Simulation summary

The N primary knock-on atom (PKA) in disilicon dinitride oxide (sinoite structure, c < b < a, PKA bonded to 3 Si, 200-atom supercell, 0 K, recoil along [-0.17 1 -0.64], 54° from the direction to a bonded neighbor, impact parameter 1.4 Å with the Si atom 1.0 Å ahead, single trajectory, PKA energy 17.2 eV) was studied in r2SCAN molecular dynamics, where its final count of defect atoms (interstitials + shifted atoms + antisites) equals 2, its number of atoms relocated to another lattice site of their own species equals 0.00 and its final displacement of the primary knock-on atom equals 1.4 Å.